First-principles data

| Compound | Space group | Method | Result |
|---|---|---|---|
| Y3MnO7 | C2221 | r2SCAN+U | conduction-band density-of-states effective mass 1.2 mₑ; effective density of states in the conduction band at 300 K 3.3e+19 cm^-3; energy of the next same-spin conduction band above the lowest conduction band 0.23 eV; energy separation to the opposite-spin conduction band minimum 1.42 eV; hole effective mass 3.3 mₑ; hole density-of-states effective mass 3.4 mₑ |
| Cs2Ag2ZrS4 | P42/mcm | r2SCAN+rVV10 | conduction-band density-of-states effective mass 0.79 mₑ; effective density of states in the conduction band at 300 K 1.8e+19 cm^-3; energy separation between the two lowest conduction bands 0.02 eV; hole effective mass 0.84 mₑ; hole density-of-states effective mass 0.98 mₑ; effective valence band density of states (300 K) 2.4e+19 cm^-3 |